DFT results

low-density amorphous InGaZnO$_{4}$ (5.24 g/cm³), H atom (neighbours Zn at 1.68 Å (which has 3 O), Ga at 1.69 Å (4 O); nearest O at 2.33 and 2.41 Å) at an O vacancy with one H 2.5 Å away (charge 0; as H on metal; the missing O was bonded to 1 In, 1 Ga and 1 Zn; the metals nearest to the vacant site are In at 2.0 Å, Zn at 2.2 Å, In at 2.6 Å, Ga at 3.1 Å and Zn at 3.1 Å)
functional: LAK on r²SCAN geometries
remark: not checked against measurements; a learned potential made the glass; this form is never the stable one in HSE06
isotropic hyperfine coupling a$_{iso}$(¹H): 38.2 MHz
¹H HFCC (smallest-magnitude principal component): 36.2 MHz
middle eigenvalue of the ¹H hyperfine matrix (ordered by magnitude): 36.8 MHz
largest-magnitude eigenvalue of the ¹H hyperfine matrix: 41.6 MHz

amorphous In-Zn oxide (In:Zn = 1:3), H atom (neighbours Zn at 1.62 Å (which has 3 O), In at 1.97 Å (6 O); nearest O at 2.52 and 2.67 Å) at an O vacancy holding one H (charge 0; as H on metal; the missing O was bonded to 2 In and 2 Zn; nearest metals In at 2.0 Å, Zn at 2.1 Å, Zn at 2.3 Å, In at 2.6 Å and Zn at 2.7 Å)
functional: HSE06 on r²SCAN geometries
remark: not checked against measurements; a learned potential made the glass; it may ionize in a larger cell; this form is never the stable one in HSE06
isotropic hyperfine coupling a$_{iso}$(¹H): 11 MHz
¹H HFCC (smallest-magnitude principal component): 10.0 MHz
middle eigenvalue of the ¹H hyperfine matrix (ordered by magnitude): 10.5 MHz
largest-magnitude eigenvalue of the ¹H hyperfine matrix: 12.5 MHz

amorphous multicomponent oxide with In, Ga and Zn cations in a mole ratio of 2:1:3, H atom (neighbours Zn at 1.62 Å (which has 3 O), In at 1.84 Å (4 O); nearest O at 2.44 and 2.70 Å) at an O vacancy with one H 2.9 Å away (charge 0; as H on metal; the missing O was bonded to 3 In; the metals nearest to the vacant site are In at 2.1 Å, In at 2.5 Å, In at 2.6 Å, Ga at 2.7 Å and Ga at 3.1 Å)
functional: HSE06 on r²SCAN geometries
remark: not checked against measurements; a learned potential made the glass; the structure isn't a minimum in HSE06; it may ionize in a larger cell; this form is never the stable one in HSE06
isotropic hyperfine coupling a$_{iso}$(¹H): 26.8 MHz
¹H HFCC (smallest-magnitude principal component): 24.8 MHz
middle eigenvalue of the ¹H hyperfine matrix (ordered by magnitude): 25.0 MHz
largest-magnitude eigenvalue of the ¹H hyperfine matrix: 30.5 MHz

glassy Ga$_{2}$O$_{3}$, H atom (neighbours Ga at 1.59 Å (which has 3 O), Ga at 2.19 Å (4 O); nearest O at 2.46 and 2.58 Å) at an O vacancy holding one H (charge 0; as H on metal; the missing O was bonded to 3 Ga; nearest metals Ga at 1.9 Å, Ga at 2.1 Å, Ga at 2.1 Å, Ga at 3.1 Å and Ga at 3.6 Å)
functional: LAK on r²SCAN geometries
remark: not checked against measurements; a learned potential made the glass; this form is never the stable one in HSE06
isotropic hyperfine coupling a$_{iso}$(¹H): 4.7 MHz
¹H HFCC (smallest-magnitude principal component): 3.7 MHz
middle eigenvalue of the ¹H hyperfine matrix (ordered by magnitude): 4.1 MHz
largest-magnitude eigenvalue of the ¹H hyperfine matrix: 6.3 MHz